formula	symmetry	case	method	remark	result	measured
Ti₂W₂CN	#119	-	DFT-PBEsol	-	elastic stiffness constant C33 267.7 GPa; elastic stiffness constant C44 98.76 GPa; Poisson's ratio νH in the Hill approximation 0.316; longitudinal wave velocity of the polycrystalline aggregate 5.756 km s⁻¹; transverse acoustic velocity vT in polycrystalline form 2.988 km s⁻¹; Debye temperature (elastic) 431.9 K	-
LuScS₂Br₂	#25	ultrathin sheet, 1 layer	HISS	-	ionization potential 7.88 eV	-
Ta₂IrNi₈	#12	-	DFT (r2SCAN)	doubtful: the average over energy may be far from the value at the Fermi level itself, and can even change the other way	mean density of states in a window of roughly ±0.4 eV centred on EF 0.969 states/eV per atom	-
Cd4GeSe6	Cc	Sb substituting for Se (site 1 of 6), 1 in 24	hybrid DFT (HSE06)	doubtful: the run may have ended in a false, metastable or unconverged electronic or spin state	computed widest band gap in the vicinity of the Fermi level 0.544 eV; computed energy gap between occupied and unoccupied states 0.000 eV; total magnetic moment per cell 0.000 Bohr magnetons; largest local spin magnetic moment μ_spin 0.000 Bohr magnetons	undoped Cd4GeSe6 (Cc): band gap = 1.77 eV (single crystal, direct, photocurrent quantum yield spectra)
Ag₃SnSe₃	#148	Ge-on-Sn substitution (GeSn), 1 in 4	DFT (r2SCAN)	-	substitution energy 0.66 eV	-
ZrMo₂SiC₄	#156	-	r2SCAN+rVV10	-	volume per atom 12.8 Å³/atom	-
Bi₂S₂Te	#166	ultrathin sheet, 1 layer	HISS+SOC	-	computed direct gap Eg,dir 0.692 eV	-
ordered Cs₁.₅Rb₀.₅CdSnTe₄	#16	-	hybrid DFT (HSE06)	-	mean interatomic distance between cesium and its 10 nearest neighbouring atoms 3.916 Å	-
Nb₁₀Si₆C	#162	neutral vacancy on the Nb sublattice (VNb) (site 2 of 3), 34-atom cell	HSE12	-	mean density of states in a window of roughly ±0.4 eV centred on EF 0.327 states/eV per atom	-
ordered GeMgS₁.₅Te₀.₅	#8	-	HSE06+BSE	-	optical transition energy (median) 3.726 eV	-
CuB2SnO6	P-1	S substituting for O (site 1 of 3), 1 in 18	hybrid DFT (HSE06)	doubtful	computed widest band gap in the vicinity of the Fermi level 2.555 eV	-
FeCo₅	#65	(010) face, 10.5 Å film	hybrid DFT (HSE06)	-	net magnetization 2.07 μB/atom	-
Pd₉ZnBi₂	#123	neutral antisite Zn on the Bi sublattice (ZnBi), 24-atom cell	hybrid DFT (HSE06)	-	mean density of states in a window of roughly ±0.4 eV centred on EF 0.499 states/eV per atom	-
ordered CaAuAs₀.₅Sb₀.₅	#156	-	SevenNet-0 (machine-learned potential)	-	lowest q = 0 optical phonon frequency ν_opt (minus sign if imaginary) 39.65 1/cm	-
YTlGeBr₆	#149	-	hybrid DFT (HSE06)	-	a-axis length 7.279 Å; c-axis length 7.335 Å; density 4.171 g/cm³; mean nearest-neighbor separation 2.868 Å; shortest interatomic distance 2.801 Å	-
Ta₃Pd	#65	(100) face, 5.2 Å film	hybrid DFT (HSE06)	doubtful: it includes the strain energy of another functional's geometry	surface energy σ 2.69 J m-2	-
matlockite-type BaFBr	#129	Cl-on-Br substitution (ClBr), 1 in 8	DFT (r2SCAN)	-	a-axis length 4.507 Å; c-axis length 7.436 Å; avg. dopant–NN distance (9 neighbors) 3.379 Å; change in cell volume per atom -0.953 %	-
copper(I) dicyanamide	#63	Ir-on-Cu substitution (IrCu), 1 in 6	HISS	doubtful	computed widest band gap in the vicinity of the Fermi level 1.838 eV	-
Pd3Se	I-4	(100) surface, 12.6 Å film	DFT-PBEsol	doubtful: the cells may differ in a second way, such as a distortion that only some of them made, so their differences needn't come from the stated change	mean density of states in a window of roughly ±0.2 eV centred on EF 0.727 states/eV per atom	-
K₂CdN₁₂	#12	neutral vacancy on the N sublattice (VN) (site 4 of 6), 45-atom cell	TASK	-	total magnetic moment per cell 1 Bohr magnetons; largest local spin magnetic moment μ_spin 0.325 Bohr magnetons	-
Al₄N₃P	#6	-	DFT-PBEsol	-	hole effective mass mh* harmonically averaged over directions 0.380 m0	-
ordered Hg₀.₇₅Zn₀.₂₅Se₀.₅Te₀.₅	#160	neutral vacancy on the Zn sublattice (VZn), 32-atom cell, from the pure elements	r2SCAN+D3(BJ)	-	formation energy 1.80 eV	-
BeInAlSe4	I-4	neutral Al-on-In antisite, 56-atom cell	rev-vdW-DF2	-	computed widest band gap in the vicinity of the Fermi level 1.553 eV; computed energy gap between occupied and unoccupied states 1.553 eV	-
Cu₂Al	-	(001)-oriented film, about 8 Å thick ({0001} on the underlying hexagonal axes), with Ti for the outermost Al	DFT (r2SCAN)	-	work function 4.60 eV	-